Calculated properties

Task: estimate the DFT-PBE result for neutral Oᵢ in AlB2-type HfB₂ (P6/mmm) (supercell of 24 atoms).
Answer: N(E) within ~0.4 eV of EF 0.142 states/eV per atom

Q: What does DFT (LDA) give for the CuPt-ordered In₀.₅Ga₀.₅Sb (11-20) surface (d_slab = 8.9 Å) (remark: doubtful: it includes the strain energy of another functional's geometry)?
A: The γ_surf is 0.5 J m⁻².

Task: estimate the DFT (LDA) result for the ordered Zr₀.₅Ti₀.₅Si (0 1 0) surface (Pmc2₁) (d_slab = 5.1 Å).
Answer: electron work function 4.2 eV

Q: What does HSE06@PBE give for the (010) surface of Zn2SSe (Pmc21) (13.7 Å film)?
A: The theoretical minimum vertical band gap is 2.639 eV.

Task: estimate the DFT-PBEsol result for Pd4S (P-421c).
Answer: formation energy from the elements -0.2 eV per atom
When it is measured, the formation enthalpy is -67 kJ/mol (298 K).

Task: estimate the DFT-PBEsol result for the Na₂Zn₂S₃ (0 1 0) surface (P2₁/c) (d_slab = 7.1 Å).
Answer: EA 2.4 eV

Q: What does DFT-PBEsol give for the (010) surface of SnGe3Te4 (Cm) (4.2 Å film)?
A: The theoretical minimum vertical band gap is 0.446 eV.

Q: What does DFT-PBEsol give for neutral V(Hg) (site 3 of 3) in Cd₃Hg₃Se₂Te₄ (P3m1) (vs. pure elements, 36 atoms/cell) (remark: doubtful: it includes the strain energy of another functional's geometry)?
A: The ΔEf is 2.2 eV.

Q: What does DFT-PBE give for neutral V(W) in W₂MoSi₆ (Fmmm) (supercell of 27 atoms)?
A: The average outward displacement of the defect's nearest neighbors is -0.027 Å and the max. displacement of host atoms is 0.043 Å.

Q: What does PBE+D3(BJ) give for neutral V(W) (site 1 of 2) in ordered W₀.₅Mo₀.₅S₁.₂₅Se₀.₇₅ (P3m1) (vs. pure elements, 36 atoms/cell)?
A: The ΔEf is 6.2 eV.

Task: estimate the hybrid DFT (HSE06) result for Zn substituting for B in zinc-blende BP (F-43m) (1 in 27) (remark: doubtful).
Answer: cell spin magnetic moment 0.250 Bohr magnetons and largest on-site spin moment 0.028 Bohr magnetons

Task: estimate the DFT-PBEsol result for neutral V(Cu) (site 1 of 6) in Cu₆SeS₅ (P3m1) (supercell of 36 atoms).
Answer: average outward displacement of the defect's nearest neighbors 0.024 Å and max. displacement of host atoms 0.229 Å

Task: estimate the LDA (VWN) result for Ti2S3Te (P3m1).
Answer: N(E) within ~0.4 eV of EF 0.664 states/eV per atom

Q: What does DFT-PBEsol give for TaCu (R-3m)?
A: The N(E) within ~0.4 eV of EF is 0.745 states/eV per atom.

Q: What does PBE+D3 give for neutral In(Te) in In₂CTe (R3m) ((0001) biaxial strain ε = -1% (indexed on the ordered crystal's axes), 28 atoms per cell, elemental reference states)?
A: The ΔEf is 1.3 eV.

Q: What does WC give for ordered SrZr₀.₅Ti₀.₅O₃ (P4/m) (remark: doubtful: it includes the strain energy of another functional's geometry)?
A: The enthalpy of mixing ΔH_mix from the P4/mbm end members SrTiO₃ and SrZrO₃ is 23.67 meV atom⁻¹.